AuSn2 in Fm-3m, on the lattice of IrSn2 by DFT-LDA (remark: doubtful) => mean Fermi velocity 9.946 10⁵ m/s
cubic HgTi3 in Pm-3m by DFT (PBE) (remark: doubtful) => mean Fermi velocity 2.389 10⁵ m/s
cubic TiCo2Be in Fm-3m, +0.75% isotropic strain within the (110) plane by DFT (PBEsol) => mean Fermi velocity 3.284 10⁵ m/s, energy relative to the unstrained cell 1.267 meV/atom, mean in-plane stress, positive in tension 2.867 GPa
cubic ruthenium monosilicide in Fm-3m by AM05 => mean Fermi velocity 3.273 10⁵ m/s, energy relative to the P213 structure 738.8 meV/atom
orthorhombic NiIn3 in Immm by DFT (PBEsol) (remark: doubtful) => mean Fermi velocity 8.626 10⁵ m/s
zinc-blende manganese mononitride in F-43m, -2% isotropic strain within the (110) plane by DFT (PBE) => mean Fermi velocity 1.352 10⁵ m/s, mean in-plane stress, positive in tension -3.945 GPa
orthorhombic MoAg in Cmmm, -1% uniaxial strain parallel to [001] by DFT (PBE) (remark: doubtful) => mean Fermi velocity 5.088 10⁵ m/s
hexagonal HfCrN2 in P-6m2 by DFT (PBEsol) => mean Fermi velocity 1.611 10⁵ m/s